Q: What does r2SCAN give for AgSrAsO₄ in Cmcm?
A: The 4d orbital population per Ag atom (occupied states) is 9.9, the DOS-weighted average of E − E_VBM over occupied Ag 4d states is -1.74 eV, the 4s orbital population per As atom (occupied states) is 0.5, the DOS-weighted average of E − E_VBM over occupied As 4s states is -8.81 eV, the 4p orbital population per As atom (occupied states) is 1.2 and the DOS-weighted average of E − E_VBM over occupied As 4p states is -5.36 eV.

Q: What does r2SCAN give for SnRhSbO₆ in P4₂nm?
A: The 5s orbital population per Sb atom (occupied states) is 0.7, the DOS-weighted average of E − E_VBM over occupied Sb 5s states is -9.59 eV, the 5p orbital population per Sb atom (occupied states) is 1.1, the DOS-weighted average of E − E_VBM over occupied Sb 5p states is -6.24 eV, the 2p orbital population per O atom (occupied states) is 5.0 and the DOS-weighted average of E − E_VBM over occupied O 2p states is -4.23 eV.

Task: estimate the r2SCAN result for antiperovskite ZnMn₃N in Pm3̄m.
Answer: 3d orbital population per Mn atom (occupied states) 5.6, mean energy of the filled manganese 3d states measured from the Fermi level -3.10 eV, 3d orbital population per Zn atom (occupied states) 10, mean energy of the filled zinc 3d states measured from the Fermi level -7.59 eV, 2p orbital population per N atom (occupied states) 4.4 and mean energy of the filled nitrogen 2p states measured from the Fermi level -6.59 eV

Task: estimate the r2SCAN result for PuCa₄H₁₀ in R3̄m.
Answer: 6d orbital population per Pu atom (occupied states) 2.2, mean energy of the filled plutonium 6d states measured from the Fermi level -3.40 eV, 5f orbital population per Pu atom (occupied states) 5.4, mean energy of the filled plutonium 5f states measured from the Fermi level -0.96 eV, 1s orbital population per H atom (occupied states) 1.5 and mean energy of the filled hydrogen 1s states measured from the Fermi level -3.84 eV

Task: estimate the r2SCAN result for NiHf₂ in C2/m.
Answer: 5d orbital population per Hf atom (occupied states) 3.1, mean energy of the filled hafnium 5d states measured from the Fermi level -1.94 eV, 3d orbital population per Ni atom (occupied states) 8.8 and mean energy of the filled nickel 3d states measured from the Fermi level -2.50 eV

Task: estimate the r²SCAN+U result for VB₄O₇ in Cmcm.
Answer: 3d orbital population per V atom (occupied states) 3.4, DOS-weighted average of E − E_VBM over occupied V 3d states -0.90 eV, 2p orbital population per B atom (occupied states) 1.0, DOS-weighted average of E − E_VBM over occupied B 2p states -8.92 eV, 2p orbital population per O atom (occupied states) 4.7 and DOS-weighted average of E − E_VBM over occupied O 2p states -6.51 eV

Q: What does r2SCAN give for Pd₂NiSe₄ in C2/m?
A: The 3d orbital population per Ni atom (occupied states) is 8.8, the mean energy of the filled nickel 3d states measured from the Fermi level is -2.03 eV, the 4d orbital population per Pd atom (occupied states) is 8.9, the mean energy of the filled palladium 4d states measured from the Fermi level is -3.57 eV, the 4p orbital population per Se atom (occupied states) is 4.3 and the mean energy of the filled selenium 4p states measured from the Fermi level is -3.98 eV.

Q: What does r2SCAN give for La12InSi6 in Im-3?
A: The 5p orbital population per In atom (occupied states) is 2.6, the mean energy of the filled indium 5p states measured from the Fermi level is -0.94 eV, the 3p orbital population per Si atom (occupied states) is 2.8 and the mean energy of the filled silicon 3p states measured from the Fermi level is -2.26 eV.

Q: What does r2SCAN give for KCmO₂ in R3̄m?
A: The 3p orbital population per K atom (occupied states) is 5.9, the DOS-weighted average of E − E_VBM over occupied K 3p states is -13.54 eV, the number of electrons in occupied 6d states per curium atom is 1.2, the centroid of the occupied Cm 6d PDOS (VBM set to zero) is -2.92 eV, the number of electrons in occupied 5f states per curium atom is 7.1 and the centroid of the occupied Cm 5f PDOS (VBM set to zero) is -1.17 eV.

Q: What does r²SCAN+rVV10 give for NiCo₅La₁₂ in C2/m?
A: The 3d orbital population per Ni atom (occupied states) is 8.8 and the mean energy of the filled nickel 3d states measured from the Fermi level is -2.37 eV.

Task: estimate the r2SCAN result for Sn₅Rh₄ in Fmmm.
Answer: 4d orbital population per Rh atom (occupied states) 8.4, mean energy of the filled rhodium 4d states measured from the Fermi level -2.61 eV, 5s orbital population per Sn atom (occupied states) 1.4, mean energy of the filled tin 5s states measured from the Fermi level -7.53 eV, 5p orbital population per Sn atom (occupied states) 2.4 and mean energy of the filled tin 5p states measured from the Fermi level -3.57 eV

Task: estimate the r2SCAN result for ScGdO₂ in R3̄m.
Answer: 2p orbital population per O atom (occupied states) 4.9 and DOS-weighted average of E − E_VBM over occupied O 2p states -5.10 eV

Task: estimate the r2SCAN result for SrYPt2 in Pmn21.
Answer: 4d orbital population per Y atom (occupied states) 1.9, mean energy of the filled yttrium 4d states measured from the Fermi level -2.90 eV, 5d orbital population per Pt atom (occupied states) 9.2 and mean energy of the filled platinum 5d states measured from the Fermi level -3.04 eV

Task: estimate the r2SCAN result for SnAl₂Rb₂Si in P4mm.
Answer: 4p orbital population per Rb atom (occupied states) 6.0, mean energy of the filled rubidium 4p states measured from the Fermi level -12.72 eV, 3p orbital population per Al atom (occupied states) 1.9, mean energy of the filled aluminum 3p states measured from the Fermi level -4.06 eV, 5s orbital population per Sn atom (occupied states) 1.4 and mean energy of the filled tin 5s states measured from the Fermi level -6.87 eV

Task: estimate the r2SCAN result for Ta2FeRh in P4/mmm.
Answer: 5d orbital population per Ta atom (occupied states) 4.0, mean energy of the filled tantalum 5d states measured from the Fermi level -2.93 eV, 3d orbital population per Fe atom (occupied states) 6.8, mean energy of the filled iron 3d states measured from the Fermi level -2.38 eV, 4d orbital population per Rh atom (occupied states) 8.2 and mean energy of the filled rhodium 4d states measured from the Fermi level -3.56 eV

Q: What does r2SCAN give for RbZn₂HP₂O₈ in P1̄?
A: The 3p orbital population per P atom (occupied states) is 1.1, the DOS-weighted average of E − E_VBM over occupied P 3p states is -5.03 eV, the 2p orbital population per O atom (occupied states) is 5.2 and the DOS-weighted average of E − E_VBM over occupied O 2p states is -2.88 eV.